compound & system & theory & remark & result \\
\hline
F-covered amorphous SiO₂ (4.1 F atoms/nm²) & etch step (*O)SiF3 + Cl(g) → *O• + SiClF3(g) (Cl• breaking the last Si-O back bond, from the Si side; once the site has reacted with 2 HF), at a site where one Si atom starts bonded to F at 1.56, F at 1.57, F at 1.57, O at 1.60 Å, 1.45 nm² cell & transition-state theory on rev-vdW-DF2//r2SCAN+rVV10 & r2SCAN+rVV10 missed its lab check on barriers; one patch of a glass that a learned potential made; one site of one small amorphous model; semilocal DFT tends to lower or remove radicals' barriers; the products lie above the transition state; the surface is metastable, as it has a lower form; without the halogen atom's spin-orbit coupling & log10 of the reaction rate per free site (s⁻¹) from the gas at 1 Torr and 25 °C -13.3; log10 of the reaction rate per free site (s⁻¹) from the gas at 1 Torr and 250 °C -5.9; log10 of the reaction rate per free site (s⁻¹) from the gas at 1 Torr and 600 °C -1.9 \\
Ge(001)-(2×1):H & reaction SiH3CH3(g) + H* → SiH2CH3* + H2(g) (exchange with a surface group; the two bonds swap partners) at a surface Sn atom next to Ge, 2.56 nm² cell & transition-state theory on RPBE//r2SCAN+rVV10 & not checked against measurements; a lower path may exist & log10 of the reaction rate per free site in s⁻¹ from the gas at 1 Torr and 300 °C -17.9; log10 of the reaction rate per free site in s⁻¹ from the gas at 1 Torr and 400 °C -14.8; log10 of the reaction rate per free site in s⁻¹ from the gas at 1 Torr and 500 °C -12.5 \\
Si0.5Ge0.5(100), with OH on each dimer's Si and H on its Ge, on alternate sides of the row & etch step (*Ge)2(*GeH)Si(OH) + H2O(g) → (*Ge)(*GeH)Si(OH)2 + *GeH (H2O breaking the Si-Ge back bond), at the Si that starts bonded to O at 1.66, Ge at 2.38, Ge at 2.39 and Ge at 2.46 Å, whose 2.39 Å bond breaks, 1.22 nm² cell & transition-state theory on HSE06-D3(BJ)//r2SCAN+rVV10 with a ωB97M-V cluster correction & r2SCAN+rVV10 missed its lab check on barriers; one random arrangement of the alloy & log10 of the reaction rate per free site in s⁻¹ from the gas phase at 1 Torr and 25 °C -14.9; log10 of the reaction rate per free site in s⁻¹ from the gas phase at 1 Torr and 250 °C -7.9; log10 of the reaction rate per free site in s⁻¹ from the gas phase at 1 Torr and 600 °C -4.1; decadic logarithm of the barrier-crossing rate constant in s⁻¹ from the adsorbed state at 25 °C -13.7; decadic logarithm of the barrier-crossing rate constant in s⁻¹ from the adsorbed state at 250 °C -2.9; decadic logarithm of the barrier-crossing rate constant in s⁻¹ from the adsorbed state at 600 °C 2.9 \\
clean GaAs(001)-β2(2×4) & reaction Si2H6(g) → SiH3* + SiH3* (dissociative adsorption; SiH3 goes to the Ga atom and SiH3 to the As atom) at a threefold atom at the trench's edge and the dimer atom that it bears (bare Ga and bare As), 2.55 nm² cell & transition-state theory on HSE06-D3(BJ)//r2SCAN+rVV10 & r2SCAN+rVV10 missed its lab check on barriers & log10 of the reaction rate per free site in s⁻¹ from the gas at 1 Torr and 400 °C -3.1; log10 of the reaction rate per free site in s⁻¹ from the gas at 1 Torr and 550 °C -2.1; log10 of the reaction rate per free site in s⁻¹ from the gas at 1 Torr and 700 °C -1.4; log k (base 10, s⁻¹) referenced to the adsorbed state, T = 400 °C 1.7; log k (base 10, s⁻¹) referenced to the adsorbed state, T = 550 °C 3.7; log k (base 10, s⁻¹) referenced to the adsorbed state, T = 700 °C 5.0 \\
Ge(100)-(2×1), with one H on each dimer atom & reaction Ge-H* + GaMe3 → Ge-Me* + GaHMe2 (ligand's swap with surface hydrogen), 1.28 nm² cell & transition-state theory on HSE06-D3(BJ)//r2SCAN+rVV10 & not checked against measurements & log10 of the reaction rate per free site in s⁻¹ from the gas at 1 Torr and 100 °C -9.3; log10 of the reaction rate per free site in s⁻¹ from the gas at 1 Torr and 200 °C -7.5; log10 of the reaction rate per free site in s⁻¹ from the gas at 1 Torr and 300 °C -6.3; log10 of the reaction rate per free site in s⁻¹ from the gas at 1 Torr and 400 °C -5.4; log k (base 10, s⁻¹) referenced to the adsorbed state, T = 100 °C -4.4; log k (base 10, s⁻¹) referenced to the adsorbed state, T = 200 °C -0.9 \\
Si(100)(2×1) with two F atoms per dimer (one on each Si) & etch step (*Si)2SiF2 + Cl2(g) → (*Si)SiClF2 + *SiCl (Cl2 breaking the Si-Si back bond; once the site has reacted with 1 F2), 1.18 nm² cell & transition-state theory on rev-vdW-DF2//r2SCAN+rVV10 & r2SCAN+rVV10 missed its lab check on barriers; a lower path may exist; for an etchant aimed at that atom, though a free one may go elsewhere & log10 of the reaction rate per free site in s⁻¹ from the gas phase at 1 Torr and 25 °C -2.5; log10 of the reaction rate per free site in s⁻¹ from the gas phase at 1 Torr and 250 °C -0.4; log10 of the reaction rate per free site in s⁻¹ from the gas phase at 1 Torr and 600 °C 0.9; decadic logarithm of the barrier-crossing rate constant in s⁻¹ from the adsorbed state at 25 °C 4.2; decadic logarithm of the barrier-crossing rate constant in s⁻¹ from the adsorbed state at 250 °C 7.4 \\
H-covered 4H-SiC(0001) & reaction SiH4(g) + H* → SiH3* + H2(g) (exchange with a surface group; the molecule's Si atom gives one of its own H atoms to the leaving group, and takes the surface's) at a surface Si atom, 0.98 nm² cell & transition-state theory on RPBE//r2SCAN+rVV10 & not checked against measurements & log10 of the reaction rate per free site in s⁻¹ from the gas at 1 Torr and 1100 °C -2.0; log10 of the reaction rate per free site in s⁻¹ from the gas at 1 Torr and 1350 °C -0.6; log10 of the reaction rate per free site in s⁻¹ from the gas at 1 Torr and 1600 °C 0.5 \\
adsorbate-free GaSb(110) & reaction SbH3(g) → SbH2* + H* (dissociative adsorption; SbH2 goes to the Ga atom and H to the Sb atom) at two bonded surface atoms (bare Ga and bare Sb), 1.58 nm² cell & transition-state theory on HSE06-D3(BJ)//r2SCAN+rVV10 & r2SCAN+rVV10 missed its lab check on barriers & log10 of the reaction rate per free site in s⁻¹ from the gas at 1 Torr and 400 °C 2.1; log10 of the reaction rate per free site in s⁻¹ from the gas at 1 Torr and 550 °C 2.2; log10 of the reaction rate per free site in s⁻¹ from the gas at 1 Torr and 700 °C 2.3; log k (base 10, s⁻¹) referenced to the adsorbed state, T = 400 °C 6.4; log k (base 10, s⁻¹) referenced to the adsorbed state, T = 550 °C 7.6; log k (base 10, s⁻¹) referenced to the adsorbed state, T = 700 °C 8.4 \\
clean InAs(110) & reaction Zn(CH3)2(g) → ZnCH3* + CH3* (dissociative adsorption; ZnCH3 goes to the As atom and CH3 to the In atom) at two bonded surface atoms (bare In and bare As), 1.57 nm² cell & transition-state theory on HSE06-D3(BJ)//r2SCAN+rVV10 & r2SCAN+rVV10 missed its lab check on barriers & log10 of the reaction rate per free site in s⁻¹ from the gas at 1 Torr and 550 °C 4.4; log10 of the reaction rate per free site in s⁻¹ from the gas at 1 Torr and 700 °C 4.1; log k (base 10, s⁻¹) referenced to the adsorbed state, T = 400 °C 9.2; log k (base 10, s⁻¹) referenced to the adsorbed state, T = 550 °C 9.9; log k (base 10, s⁻¹) referenced to the adsorbed state, T = 700 °C 10.3 \\
clean AlAs(110) slab & reaction H2S(g) → SH* + H* (dissociative adsorption; SH goes to the Al atom and H to the As atom) at two bonded surface atoms (bare Al and bare As), 1.36 nm² cell & transition-state theory on RPBE//r2SCAN+rVV10 & r2SCAN+rVV10 missed its lab check on barriers & log10 of the reaction rate per free site (s⁻¹) from the gas phase at 1 Torr and 400 °C -0.2; log10 of the reaction rate per free site (s⁻¹) from the gas phase at 1 Torr and 550 °C 0.4; log10 of the reaction rate per free site (s⁻¹) from the gas phase at 1 Torr and 700 °C 0.8; decadic logarithm of the unimolecular rate constant (s⁻¹) for reaction of the adsorbed complex at 400 °C 7.5; decadic logarithm of the unimolecular rate constant (s⁻¹) for reaction of the adsorbed complex at 550 °C 8.6; decadic logarithm of the unimolecular rate constant (s⁻¹) for reaction of the adsorbed complex at 700 °C 9.3 \\
single-layer MoS₂ with 1 of every 16 top-layer S atoms removed & etch step COF2(g) → COF (near the surface, with no covalent bond to it) + F (on 3 Mo) (COF2 breaking its C-F bond), 1.40 nm² cell & transition-state theory on RPBE//r2SCAN+rVV10 & not checked against measurements & log10 of the reaction rate per free site in s⁻¹ from the gas phase at 1 Torr and 25 °C -30.9; log10 of the reaction rate per free site in s⁻¹ from the gas phase at 1 Torr and 250 °C -16.4; log10 of the reaction rate per free site in s⁻¹ from the gas phase at 1 Torr and 600 °C -8.4 \\
(0001)-oriented LaF₃ surface & ligand transfer F* + B(OCH3)3 → OCH3* + BF(OCH3)2, which hands OCH3 to a top La atom (originally bonded to 9 F), 1.33 nm² cell & transition-state theory on HSE06-D3(BJ)//r2SCAN+rVV10 & r2SCAN+rVV10 missed its lab check on barriers; a higher saddle may lie on the way; a lower path may exist; the products lie above the transition state; the saddle covers only a later part of the step & log10 of the reaction rate per free site (s⁻¹) from the gas at 1 Torr and 150 °C -2.1; log10 of the reaction rate per free site (s⁻¹) from the gas at 1 Torr and 250 °C -1.9; log10 of the reaction rate per free site (s⁻¹) from the gas at 1 Torr and 350 °C -1.7; common logarithm of the elementary-step rate constant in s⁻¹ at 150 °C, referenced to the adsorbed state -2.0; common logarithm of the elementary-step rate constant in s⁻¹ at 250 °C, referenced to the adsorbed state 0.9; common logarithm of the elementary-step rate constant in s⁻¹ at 350 °C, referenced to the adsorbed state 2.8 \\
amorphous InGaZnO4 with 6.9 OH per nm² & reaction OH* + EtOH → OEt* + H2O (surface group's replacement), 1.16 nm² cell & transition-state theory on RPBE//r2SCAN+rVV10 & not checked against measurements; one patch of a glass that a learned potential made; the barrier may be largely the molecule's release from another site & log10 of the reaction rate per free site (s⁻¹) from the gas phase at 1 Torr and 100 °C -10.1; log10 of the reaction rate per free site (s⁻¹) from the gas phase at 1 Torr and 200 °C -8.0; log10 of the reaction rate per free site (s⁻¹) from the gas phase at 1 Torr and 300 °C -6.6; log10 of the reaction rate per free site (s⁻¹) from the gas phase at 1 Torr and 400 °C -5.6 \\
otherwise H-passivated C(111) diamond surface & reaction H(g) + F* → HF(g) (abstraction by a radical) at a surface C atom, a neighbouring C bears H, 0.88 nm² cell & transition-state theory on HSE06-D3(BJ)//r2SCAN+rVV10 & r2SCAN+rVV10 missed its lab check on barriers & log10 of the reaction rate per free site in s⁻¹ from the gas at 1 Torr and 700 °C 1.2; log10 of the reaction rate per free site in s⁻¹ from the gas at 1 Torr and 900 °C 2.0; log10 of the reaction rate per free site in s⁻¹ from the gas at 1 Torr and 1100 °C 2.6 \\
clean (111) face of In₂O₃ in the bixbyite structure & etch step CCl4(g) → CCl3 (near the surface, with no covalent bond to it) + Cl (on 2 In), where the CCl3 is held as a cation (CCl4 breaking its C-Cl bond), 1.78 nm² cell & transition-state theory on RPBE//r2SCAN+rVV10 & not checked against measurements & log10 of the reaction rate per free site in s⁻¹ from the gas phase at 1 Torr and 250 °C -5.5; log10 of the reaction rate per free site in s⁻¹ from the gas phase at 1 Torr and 600 °C -2.3 \\
otherwise bare AlN(101̄0) & reaction Al(CH3)3(g) + NH2* → NH(Al(CH3)2)* + CH4(g) (exchange with a surface group; the two bonds swap partners) at a surface Al atom, a neighbouring N bears H, 1.23 nm² cell & transition-state theory on HSE06-D3(BJ)//r2SCAN+rVV10 & not checked against measurements & log10 of the reaction rate per free site in s⁻¹ from the gas at 1 Torr and 1100 °C 1.6; log10 of the reaction rate per free site in s⁻¹ from the gas at 1 Torr and 1350 °C 1.2; log10 of the reaction rate per free site in s⁻¹ from the gas at 1 Torr and 1600 °C 1.0; log k (base 10, s⁻¹) referenced to the adsorbed state, T = 1100 °C 7.3; log k (base 10, s⁻¹) referenced to the adsorbed state, T = 1350 °C 8.3; log k (base 10, s⁻¹) referenced to the adsorbed state, T = 1600 °C 9.0 \\
β-Si₃N₄(0001) with a mixed termination of 6.0 OH nm⁻² and 6.0 NH nm⁻² & etch step (*N)Si(OH)3 + H2O(g) → *NH + Si(OH)4(g) (H2O breaking the last Si-N back bond, with a neighbouring group of the surface as the proton's relay; once the site has reacted with 2 H2O), 1.50 nm² cell & transition-state theory on RPBE//r2SCAN+rVV10 & r2SCAN+rVV10 missed its lab check on barriers; the reference surface relaxed to a lower form; the surface is metastable, as it has a lower form & log10 of the reaction rate per free site in s⁻¹ from the gas phase at 1 Torr and 25 °C -26.9; log10 of the reaction rate per free site in s⁻¹ from the gas phase at 1 Torr and 250 °C -15.2; log10 of the reaction rate per free site in s⁻¹ from the gas phase at 1 Torr and 600 °C -8.9 \\
fluorinated α-Al₂O₃(0001) with 10.2×10¹⁴ F/cm² & ligand transfer F* + HI → I* + HF, which hands I to a top Al atom (originally bonded to 2 O and 2 F), 1.37 nm² cell & transition-state theory on ωB97M-V//r2SCAN+rVV10 & r2SCAN+rVV10 missed its lab check on barriers; a lower path may exist; the starting site has a lower form & log10 of the reaction rate per free site (s⁻¹) from the gas at 1 Torr and 150 °C -0.6; log10 of the reaction rate per free site (s⁻¹) from the gas at 1 Torr and 250 °C 0.0; log10 of the reaction rate per free site (s⁻¹) from the gas at 1 Torr and 350 °C 0.4; common logarithm of the elementary-step rate constant in s⁻¹ at 150 °C, referenced to the adsorbed state 6.0; common logarithm of the elementary-step rate constant in s⁻¹ at 250 °C, referenced to the adsorbed state 7.2; common logarithm of the elementary-step rate constant in s⁻¹ at 350 °C, referenced to the adsorbed state 8.0 \\
adsorbate-free InSb(110) & reaction Zn(CH3)2(g) → ZnCH3* + CH3* (dissociative adsorption; ZnCH3 goes to the Sb atom and CH3 to the In atom) at two bonded surface atoms (bare In and bare Sb), 1.80 nm² cell & transition-state theory on rev-vdW-DF2//r2SCAN+rVV10 & r2SCAN+rVV10 missed its lab check on barriers; a lower path may exist & log10 of the reaction rate per free site in s⁻¹ from the gas at 1 Torr and 300 °C 0.3; log10 of the reaction rate per free site in s⁻¹ from the gas at 1 Torr and 400 °C 0.6; log10 of the reaction rate per free site in s⁻¹ from the gas at 1 Torr and 500 °C 0.8; log k (base 10, s⁻¹) referenced to the adsorbed state, T = 300 °C 7.2; log k (base 10, s⁻¹) referenced to the adsorbed state, T = 400 °C 8.0; log k (base 10, s⁻¹) referenced to the adsorbed state, T = 500 °C 8.6 \\
bare Ni(100) & etch step CH3F(g) → CH3 (on 2 Ni) + F (on 2 Ni) (CH3F breaking its C-F bond), 0.96 nm² cell & transition-state theory on r2SCAN+rVV10 & not checked against measurements; a lower path may exist & log10 of the reaction rate per free site (s⁻¹) from the gas at 1 Torr and 25 °C -3.8; log10 of the reaction rate per free site (s⁻¹) from the gas at 1 Torr and 250 °C -0.6; log10 of the reaction rate per free site (s⁻¹) from the gas at 1 Torr and 600 °C 1.4; common logarithm of the elementary-step rate constant in s⁻¹ at 25 °C, referenced to the adsorbed state -0.4; common logarithm of the elementary-step rate constant in s⁻¹ at 250 °C, referenced to the adsorbed state 5.3; common logarithm of the elementary-step rate constant in s⁻¹ at 600 °C, referenced to the adsorbed state 8.4 \\